First-principles data

Formula, Space group, Theory, Result
Hf5Ge2Sb2, Cmce, r2SCAN, zz component of the Ge electric-field-gradient tensor in its principal axis system 6.01 ×10²¹ V/m²; EFG asymmetry parameter η at the Ge site 0.09; magnitude of CQ(Ge) 28.5 MHz; highest Ge NQR frequency 4.74 MHz; zz component of the Sb electric-field-gradient tensor in its principal axis system 6.81 ×10²¹ V/m²; EFG asymmetry parameter η at the Sb site 0.41
PdNi4Mn, F-43m, r2SCAN, zz component of the Mn electric-field-gradient tensor in its principal axis system 0.00 ×10²¹ V/m²; zz component of the Ni electric-field-gradient tensor in its principal axis system 1.88 ×10²¹ V/m²; EFG asymmetry parameter η at the Ni site 0.00; magnitude of CQ(Ni) 7.35 MHz; highest Ni NQR frequency 3.67 MHz; zz component of the Pd electric-field-gradient tensor in its principal axis system 0.00 ×10²¹ V/m²
Sn4Ni3MgLa2, P-4m2, r2SCAN, zz component of the La electric-field-gradient tensor in its principal axis system 5.88 ×10²¹ V/m²; EFG asymmetry parameter η at the La site 0.10; magnitude of CQ(La) 29.3 MHz; highest La NQR frequency 6.27 MHz; zz component of the Mg electric-field-gradient tensor in its principal axis system -0.61 ×10²¹ V/m²; EFG asymmetry parameter η at the Mg site 0.00
AlMgLa2, Imm2, r2SCAN, zz component of the Mg electric-field-gradient tensor in its principal axis system 0.49 ×10²¹ V/m²; EFG asymmetry parameter η at the Mg site 0.42; magnitude of CQ(Mg) 2.36 MHz; highest Mg NQR frequency 0.686 MHz; zz component of the Al electric-field-gradient tensor in its principal axis system -1.44 ×10²¹ V/m²; EFG asymmetry parameter η at the Al site 0.75
CoFe3, P21/m, r2SCAN, zz component of the Co electric-field-gradient tensor in its principal axis system -1.73 ×10²¹ V/m²; EFG asymmetry parameter η at the Co site 0.93; magnitude of CQ(Co) 17.6 MHz; highest Co NQR frequency 3.42 MHz
Ba2Ag5Zn3, P-4m2, r2SCAN, zz component of the Ba electric-field-gradient tensor in its principal axis system 1.87 ×10²¹ V/m²; EFG asymmetry parameter η at the Ba site 0.53; magnitude of CQ(Ba) 10.6 MHz; highest Ba NQR frequency 5.57 MHz
Bi2In2K3, Immm, r²SCAN+rVV10, zz component of the In electric-field-gradient tensor in its principal axis system 12.9 ×10²¹ V/m²; EFG asymmetry parameter η at the In site 0.68; magnitude of CQ(In) 241 MHz; highest In NQR frequency 38.6 MHz; zz component of the Bi electric-field-gradient tensor in its principal axis system -38.1 ×10²¹ V/m²; EFG asymmetry parameter η at the Bi site 0.87
VWMo, C2/m, r2SCAN, zz component of the Mo electric-field-gradient tensor in its principal axis system 1.00 ×10²¹ V/m²; EFG asymmetry parameter η at the Mo site 0.72; magnitude of CQ(Mo) 0.532 MHz; highest Mo NQR frequency 0.147 MHz
AuAgLaSi2, I-4m2, r2SCAN, zz component of the La electric-field-gradient tensor in its principal axis system 1.70 ×10²¹ V/m²; EFG asymmetry parameter η at the La site 0.00; magnitude of CQ(La) 8.49 MHz; highest La NQR frequency 1.82 MHz; zz component of the Ag electric-field-gradient tensor in its principal axis system -3.84 ×10²¹ V/m²; EFG asymmetry parameter η at the Ag site 0.00
ErNiGe3, Cmmm, r2SCAN, zz component of the Ni electric-field-gradient tensor in its principal axis system -3.28 ×10²¹ V/m²; EFG asymmetry parameter η at the Ni site 0.14; magnitude of CQ(Ni) 12.9 MHz; highest Ni NQR frequency 6.45 MHz
CrZn2O4, Imma, r²SCAN+U, zz component of the Cr electric-field-gradient tensor in its principal axis system -6.22 ×10²¹ V/m²; EFG asymmetry parameter η at the Cr site 0.94; magnitude of CQ(Cr) 22.6 MHz; highest Cr NQR frequency 12.8 MHz
HfLi2Br6, P-31c, r²SCAN+rVV10, zz component of the Hf electric-field-gradient tensor in its principal axis system 0.23 ×10²¹ V/m²; EFG asymmetry parameter η at the Hf site 0.00; magnitude of CQ(Hf) 19.1 MHz; highest Hf NQR frequency 4.10 MHz; zz component of the Br electric-field-gradient tensor in its principal axis system 11.9 ×10²¹ V/m²; EFG asymmetry parameter η at the Br site 0.07
UCdSr2S5, Cmc21, r²SCAN+rVV10, zz component of the Cd electric-field-gradient tensor in its principal axis system 16.1 ×10²¹ V/m²; EFG asymmetry parameter η at the Cd site 0.59
Pa2PbSe6, P-31m, r²SCAN+rVV10, zz component of the Pb electric-field-gradient tensor in its principal axis system -0.81 ×10²¹ V/m²; EFG asymmetry parameter η at the Pb site 0.00; zz component of the Pa electric-field-gradient tensor in its principal axis system 7.22 ×10²¹ V/m²; EFG asymmetry parameter η at the Pa site 0.00; zz component of the Se electric-field-gradient tensor in its principal axis system 6.43 ×10²¹ V/m²; EFG asymmetry parameter η at the Se site 0.48
RhAcLi2H8, P-3m1, r2SCAN, zz component of the Li electric-field-gradient tensor in its principal axis system 0.033 ×10²¹ V/m²; EFG asymmetry parameter η at the Li site 0.00; magnitude of CQ(Li) 0.032 MHz; highest Li NQR frequency 0.016 MHz; zz component of the Ac electric-field-gradient tensor in its principal axis system -27.2 ×10²¹ V/m²; EFG asymmetry parameter η at the Ac site 0.00
AuCu2Sc, Pmmn, r2SCAN, zz component of the Sc electric-field-gradient tensor in its principal axis system 1.20 ×10²¹ V/m²; EFG asymmetry parameter η at the Sc site 0.21; magnitude of CQ(Sc) 6.40 MHz; highest Sc NQR frequency 1.36 MHz; zz component of the Cu electric-field-gradient tensor in its principal axis system 1.32 ×10²¹ V/m²; EFG asymmetry parameter η at the Cu site 0.38
Rh2Ni3, I4/mmm, r2SCAN, zz component of the Rh electric-field-gradient tensor in its principal axis system -0.29 ×10²¹ V/m²; EFG asymmetry parameter η at the Rh site 0.00
HfFe6Ge6, Immm, r2SCAN, zz component of the Hf electric-field-gradient tensor in its principal axis system -8.70 ×10²¹ V/m²; EFG asymmetry parameter η at the Hf site 0.16; magnitude of CQ(Hf) 709 MHz; highest Hf NQR frequency 152 MHz
Ag2PdSc8, C2/m, r2SCAN, zz component of the Pd electric-field-gradient tensor in its principal axis system -5.11 ×10²¹ V/m²; EFG asymmetry parameter η at the Pd site 0.49; magnitude of CQ(Pd) 81.5 MHz; highest Pd NQR frequency 23.4 MHz; zz component of the Ag electric-field-gradient tensor in its principal axis system -8.45 ×10²¹ V/m²; EFG asymmetry parameter η at the Ag site 0.32
RuLa2KO6, P21/c, r2SCAN, zz component of the K electric-field-gradient tensor in its principal axis system -3.38 ×10²¹ V/m²; EFG asymmetry parameter η at the K site 0.20; magnitude of CQ(K) 4.93 MHz; highest K NQR frequency 2.48 MHz; zz component of the La electric-field-gradient tensor in its principal axis system -16.7 ×10²¹ V/m²; EFG asymmetry parameter η at the La site 0.83
NiNa2Br4, Cmmm, r²SCAN+U+rVV10, zz component of the Na electric-field-gradient tensor in its principal axis system -0.41 ×10²¹ V/m²; EFG asymmetry parameter η at the Na site 0.24; magnitude of CQ(Na) 1.04 MHz; highest Na NQR frequency 0.523 MHz; zz component of the Ni electric-field-gradient tensor in its principal axis system -1.01 ×10²¹ V/m²; EFG asymmetry parameter η at the Ni site 0.00
PtAgSe4, Imma, r²SCAN+rVV10, zz component of the Ag electric-field-gradient tensor in its principal axis system -19.5 ×10²¹ V/m²; EFG asymmetry parameter η at the Ag site 0.36
C10H8Cu2N8, P21/c, r²SCAN+rVV10, zz component of the Cu electric-field-gradient tensor in its principal axis system 6.01 ×10²¹ V/m²; EFG asymmetry parameter η at the Cu site 0.99; magnitude of CQ(Cu) 32.0 MHz; highest Cu NQR frequency 18.4 MHz
M'-type TaGdO4, -, r2SCAN, zz component of the Gd electric-field-gradient tensor in its principal axis system -8.39 ×10²¹ V/m²; EFG asymmetry parameter η at the Gd site 0.22; magnitude of CQ(Gd) 257 MHz; highest Gd NQR frequency 130 MHz; zz component of the Ta electric-field-gradient tensor in its principal axis system -28.6 ×10²¹ V/m²; EFG asymmetry parameter η at the Ta site 0.23